Calculated properties

When the surface dissociation step CN(ad) → C(ad) + N(ad) on CoAl(110), Al/Co termination is calculated with r²SCAN+rVV10//rev-vdW-DF2 (remark: not checked against measurements; the slab's lower magnetic state isn't used), the reaction energy (each species adsorbed separately) is -0.22 eV.